- surface-hydroxylated m-HfO₂(001) (7.6 OH_br/nm²), surface O atom (bonded to H and 2 Hf, and to Al of the adsorbate; 0.1 Å above the adsorbate-free surface's top heavy atom) beside the adsorbed product of the step O-H* + AlCl3 → O-AlCl2* + HCl, adsorbate coverage of 0.95 per nm²: r²SCAN on r²SCAN+rVV10 geometries (remark: the product may have lower forms) Bader charge of O (ground state) -1.41 e, Bader charge of O (with the core hole, counting its charge) -0.88 e
- saddle point for N migration into the Mo(100) surface, end states: most stable surface site and most stable subsurface site down to 2.15 Å, moving atom: the most weakly adsorbed of 4 N per cell (5.0 nm⁻²), others remain adsorbed: rev-vdW-DF2 vibrational frequency of N in the fixed host (lower of two modes across the path) 444 cm⁻¹, vibrational frequency of N in the fixed host (higher of two modes across the path) 745 cm⁻¹
- α-cristobalite SiO2(101) with 4.9 single silanols per nm², band of the bend of OH bonded to Si (one mode per cell) at the reacting site after the step Zr-O-H* + Hf(NMe2)4 → Zr-O-Hf(NMe2)3* + HNMe2 (earlier: ZrCl4 binds at O-H and loses Cl as HCl, then H2O replaces the grafted group's Cl with OH, releasing HCl (three times)), 1.6 nm² cell: r²SCAN+rVV10 (remark: not checked against measurements; the product may have lower forms) infrared intensity (per cell, field normal to the surface) 11 km/mol
- amorphous InGaZnO_x (In/Ga/Zn molar ratio 1/4/1), Ga atom (with a share of the trapped electrons; neighbours O at 1.92, 2.01, 2.04 and 2.11 Å; nearest metal Zn at 2.73 Å; 1.56 Å from the defect) at an O vacancy (charge 0; the missing O was bonded to 2 Ga and 1 Zn; nearest metals Ga at 1.6 Å, Zn at 1.7 Å, Ga at 2.2 Å, Ga at 2.6 Å and In at 3.3 Å): HSE06 ΔSCF on r²SCAN geometries (remark: not checked against measurements; a learned potential made the glass) core-level Ga 2p binding-energy shift (relative to its element's mean in the defect-free film) -0.85 eV
- SiH2(NHtBu)2 adsorbed on Si(100)-(2×1), with one NH2 and one H on each dimer, and every NH2 on the same side of the row, coverage 0.42 per nm², intact: rev-vdW-DF2//r²SCAN+rVV10 (remark: not checked against measurements) adsorption energy (negative if bound) -0.66 eV
- zincblende SZn, Pt_Zn: HSE06 distance from the Pt atom to its nearest neighbour, S (charge -2) 2.24 Å, displacement of the Pt atom from the lattice site (charge -2) 1.11 Å
- rutile O₂Ti, Pt_Ti, total magnetic moment 0 μB for q = 0 and 1 μB for q = -1: DD-r²SCAN (remark: depends on the cell's size; such values missed their lab check) relaxation energy (charge 0, from the geometry of charge -1) 0.74 eV, Huang Rhys factor (charge 0, from the geometry of charge -1) 16, effective phonon energy (charge 0, along the 0/-1 configuration coordinate) 36 meV, effective phonon energy (charge -1, along the 0/-1 configuration coordinate) 29 meV
- amorphous GaZnO_x (Ga/Zn = 1/2), O atom (bonded to 3 Ga at 1.84 to 2.03 Å), non-defective cell, melt-quench realization 4: LAK on r²SCAN geometries (remark: such values missed their lab check; a learned potential made the glass) quadrupole coupling C_Q of ¹⁷O 4.49 MHz
- the reaction Ru(CO)4* → Ru(CO)3* + CO* on Ru/Si-terminated CsCl-type RuSi(110) precovered with 14.4 Si per nm², 0.97 nm² cell: RPBE//rev-vdW-DF2 energy of the transition state relative to the gas-phase reactant -0.19 eV
- AlN, C_Al, N↑ − N↓ equivalent to 1 μB at q = -2 and 0 μB at q = -3, higher-lying local minimum at q = -2: HISS (remark: one charge is never the lowest (negative U); such values missed their lab check) emission width at 0 K (hole capture at charge -3) 0.63 eV
- glassy Ga₂O₃, Ga atom (bonded to 5 O; 2.84 Å from the defect) at interstitial H (charge -1; as a hydroxyl; nearest metals Ga at 2.5 Å, Ga at 2.5 Å, Ga at 2.8 Å, Ga at 2.9 Å and Ga at 3.1 Å): HSE06 on r²SCAN geometries (remark: such values missed their lab check; a learned potential made the glass; metals trap two of the electrons) quadrupole coupling C_Q of ⁷¹Ga -18.5 MHz
- an O dangling bond (backed by one Si) near the interface of SiO2 on Si(110), 5.7 Å into the amorphous SiO2 from interface 1, total charge 0, reaction: O-H → bare O + H on a nearby anion: RPBE (remark: one path at one site in one model; not checked against measurements) forward barrier 2.38 eV, reverse barrier 0.16 eV, reaction energy (final less initial state) 2.22 eV
- Pt(111) surface with a 1/4 ML (2×2) oxygen overlayer in fcc hollow sites, C atom (in C9H15Pt; bonded to 2 H and C, and to Pt of the surface) of the adsorbed product of the step Pt(MeCp)Me3 → C9H15Pt* + H* (Pt(MeCp)Me3 dissociates at a C-H bond of the ring's methyl), adsorbate coverage of 0.94 per nm²: r²SCAN on r²SCAN+rVV10 geometries (remark: the program warned about the relaxation's electronic state; the product may have lower forms) Bader charge of C (ground state) -0.06 e, Bader charge of C (with the core hole, counting its charge) -1.08 e, adsorbate's gain of Bader electrons with the core hole (which overstates the charge transfer) 0.84
- InGaZnO₄ in a low-density amorphous state at 5.24 g/cm³, In atom (neighbours O at 2.12, 2.12, 2.15, 2.16 and 2.23 Å; nearest metal Zn at 3.19 Å; 3.91 Å from the defect) at an O vacancy with one H 3.8 Å away (charge 0; as H on metal; the missing O was bonded to 1 In and 2 Zn; the metals nearest to the vacant site are Zn at 1.8 Å, In at 1.9 Å, Zn at 2.1 Å, Zn at 2.5 Å and Zn at 3.2 Å): HSE06 on r²SCAN geometries (remark: not checked against measurements; a learned potential made the glass; this method's Ga and In couplings were 30 to 70% too small in two measured radicals; the isotropic part lacks core polarization; this form is never the stable one in HSE06) isotropic ¹¹⁵In hyperfine coupling 62.4 MHz, principal ¹¹⁵In hyperfine value (smallest in size) 60.4 MHz, principal ¹¹⁵In hyperfine value (middle in size) 60.6 MHz, principal ¹¹⁵In hyperfine value (largest in size) 66.1 MHz
- the reaction AlH2* → AlH* + H* on Al-terminated D023-ZrAl3(110): r²SCAN+rVV10//rev-vdW-DF2 (remark: this method puts whole depositions too far uphill) reaction energy (each species adsorbed separately) -0.04 eV
- dissociation of adsorbed SiH₃Cl into SiH₂Cl* and H* on Si-terminated CoSi₂(111) bearing 3.6 CO per nm², lateral cell area: 1.12 nm²: harmonic transition-state theory on rev-vdW-DF2 (remark: this method missed its lab check on clean surfaces' barriers; DFT didn't follow the whole path) log10 of the forward rate constant in s⁻¹ (200 °C) 3.6, log10 of the forward rate constant in s⁻¹ (300 °C) 5.1, log10 of the forward rate constant in s⁻¹ (400 °C) 6.1, log10 of the backward rate constant in s⁻¹ (300 °C, per site at unit coverages) 2.5, log10 of the reaction probability per collision from the gas (300 °C, if the layer doesn't block it) -6.9
- 4H-CSi, V_Si–P_Si pair, hk configuration on Si sites, total magnetic moment 2 μ_B for q = -1 and 1 μ_B for q = -2: HISS + one-dimensional multiphonon theory with HSE06 coupling (remark: from an extrapolated curve; such values missed their lab check badly, and real capture can be far faster) direct multiphonon capture cross-section at 300 K (electron capture at charge -1) 9.2e-21 cm²
- AlOs (space group Pm-3m), Fe diffusion via vacancies, substitutional on the Os site, paired with V_Os: r2SCAN Bader charge of Fe (at the transition state) -0.34 e, magnetic moment of Fe (at the transition state) 2.45 μB, relaxation volume (at the transition state) 1.1 Å³, shortest Fe-Al distance (at the transition state) 2.49 Å, shortest Fe-Os distance (at the transition state) 2.80 Å
- the second transition state in the aqueous cleavage of the Si-N bond of SiCl(OH)2-NHSiH3 (a cluster model of nitride with leftover Cl) by F⁻, 3 further explicit waters, etchant at 1 mol/L, associative path; at this point: H transfer: B3LYP-D4/C-PCM Si-N distance (bond to the leaving group) 1.900 Å, magnitude of the imaginary frequency 880 cm-1
- reaction Ta(N(CH3)2)5(g) + 3 N2H4(g) → TaN(s) + 10 HCN(g) + 16 H2(g): r²SCAN+rVV10//rev-vdW-DF2 (remark: this method missed its lab check, putting depositions too far uphill) electronic reaction energy 18.22 eV, reaction free energy with each gas at 1 bar (200 °C) -0.29 eV, reaction free energy with each gas at 1 bar (300 °C) -3.29 eV, reaction free energy with each gas at 1 bar (400 °C) -6.33 eV
- GaN(0001) under −1.5% lateral strain with an adlayer of hydrogen outside the reaction site, reaction NH3(g) + CH3* → NH2* + CH4(g) (exchange with a surface group; the molecule's H atom bonds to the surface group's C atom, and the rest of the molecule stays on the surface) at a surface Ga atom, three-quarters of the surface atoms H-terminated, an adjacent Ga among them, A = 1.02 nm² per cell: r²SCAN+rVV10 H-C distance at the transition state (a bond that the reaction forms) 1.26 Å, N-H distance at the transition state (a bond that the reaction breaks) 1.56 Å, Ga-C distance at the transition state (a bond that the reaction breaks) 2.25 Å, lower bound on the transition state's imaginary frequency 788 cm-1
- cubic O₃Y₂, Hᵢ–Si_Y pair, charge +1, spin 1/2, on the Y site with 6 O at a mean 2.28 Å, about C1 symmetry, nucleus: O with 1 Si at 1.67 Å and 3 Y at 2.36 to 2.54 Å, 1.67 Å from the atom with the most spin: r²SCAN on HSE06 geometries (remark: this charge is never the stable one; in a test radical the isotropic part was over 25% off the all-electron value) isotropic ¹⁷O hyperfine coupling a -55.3 MHz, axial ¹⁷O hyperfine coupling b (A∥ = a + 2b) -10.6 MHz
- OZn (space group P6₃mc), O vacancy at the a-type threading edge dislocation, Burgers vector 1/3⟨11-20⟩, line along [0001], glide plane (1-100), core structure: 8 ring, one defect per 10.4 Å of line: r2SCAN distance of its best site from the core's centre (charge +2) 0.2 Å, excess Voronoi volume of its best site in the clean core (charge +2) -1.1 %
- otherwise clean (110)-oriented GaSb surface, reaction Ga(CH3)2* → GaCH3* + CH3* (decomposition of an adsorbed fragment; the group's CH3 moves to a surface Ga atom that is three or more bonds from its site, and its Ga atom bonds to a surface Sb atom that is two bonds from its site) at two bonded surface atoms (Ga-CH3 and Sb-Ga(CH3)2), lateral cell area of 1.58 nm²: transition-state theory on RPBE//r²SCAN+rVV10 (remark: r2SCAN+rVV10 missed its lab check on barriers; a lower path may exist) log10 of the rate constant of crossing the barrier in s⁻¹ (from the start of the path, 400 °C) 5.4, log10 of the rate constant of crossing the barrier in s⁻¹ (from the start of the path, 550 °C) 6.7, log10 of the rate constant of crossing the barrier in s⁻¹ (from the start of the path, 700 °C) 7.6
- clean Ge(100)-p(2×2) with buckled dimers, etch step (*Ge)2(*GeI)GeI → the surface without it + GeI2(g) (GeI2 leaving, with its neighbour's I; once the site has reacted with 1 I2), A = 1.28 nm² per surface cell: r²SCAN+rVV10 (remark: this method missed its lab check on desorption; for the first to leave a perfect terrace; its electronic state is in doubt) reaction energy (to the separated products) 4.22 eV
- bare W(110), surface W atom (bonded to H and 10 W, and to Si of the adsorbate; level with the adsorbate-free surface's top heavy atom; one of 3 alike) beside intact adsorbed SiH3(NiPr2), coverage 0.88 per nm²: r²SCAN+rVV10 (remark: partly dissociated, with a bond stretched by over 18%; at best metastable, as a reacted form is lower) bond length W-H 1.81 Å, shortest bond length W-W 2.71 Å, longest bond length W-W 3.23 Å, bond length W-Si (to the adsorbate) 2.53 Å
- dissociation of Ni(CH₂CHCH₂)₂* into Ni(CH₂CHCH₂)* and CH₂CHCH₂* on the Si-terminated NiSi₂(111) slab precovered by CH₂CHCH₂ at 5.2 per nm², lateral cell area: 1.15 nm²: harmonic transition-state theory on RPBE//rev-vdW-DF2 (remark: the layer has a lower arrangement that the search missed; the layer rearranges into a higher form than its reference, and a lower one may exist; the search may have missed a lower arrangement of the layer; any barrier to entering the layer is left out; may be too fast, as any rise to the separated fragments isn't counted) log10 of the reaction probability per collision from the gas (300 °C, if the layer doesn't block it) -27.0
- TiSi2 (space group Cmcm), Nb migration by the vacancy mechanism, on Ti's site, paired with a vacancy of Ti, axes a < c < b: RPBE on r²SCAN geometries (remark: the same calculation in r2SCAN missed its lab check; an upper bound) activation energy of diffusion at a fixed vacancy concentration 4.98 eV
- aqueous [Ce(H₂PO₄)₂(H₂O)₇]²⁺ ion, tricapped trigonal prismatic, singlet, ligand bound by 2 phosphoryl O, protonated at phosphoryl O ×4; ligand, in any protonation state: phosphate: B3LYP-D4/C-PCM with no outer waters shortest bond length from Ce to the ligand's phosphoryl O 2.195 Å, longest bond length from Ce to the ligand's phosphoryl O 2.224 Å, shortest bond length from Ce to water 2.488 Å, longest bond length from Ce to water 2.641 Å
- HfSSe/HfS₂ van der Waals bilayer sliding from AbC AbC to AbC BcA stacking, upper HfSSe layer with Se facing HfS₂, S facing vacuum and Hf in between, stacking written from the bottom layer up, anion sites capitalized, lattice mismatch fully accommodated by strain: LDA (remark: not checked against measurements) peak interlayer shear stress (out of AbC AbC stacking) 635 MPa
- IrCl₃ on Ir(111) with 11.6 preadsorbed Al atoms per nm², lateral cell area: 1.03 nm²: rev-vdW-DF2 (remark: this method missed its lab check on clean surfaces; an adsorbed state may be short-lived; it may split as it lands; the search may have missed a lower arrangement of the layer) adsorption energy (negative if bound) -5.89 eV
- amorphous InGaZnO_x (In/Ga/Zn molar ratio 5/1/3), Ga atom (neighbours O at 1.84, 1.89, 1.93 and 2.20 Å; H at 1.63 Å; nearest metal Zn at 2.89 Å; 1.63 Å from the defect) at an O vacancy holding two H (charge 0; as two H on metals; the missing O was bonded to 2 In, 1 Ga and 1 Zn; nearest metals Zn at 2.1 Å, Ga at 2.1 Å, In at 2.2 Å, In at 2.3 Å and In at 3.4 Å): r2SCAN (remark: such values missed their lab check; a learned potential made the glass) quadrupole coupling C_Q of ⁷¹Ga 11.1 MHz, field-gradient asymmetry η 0.42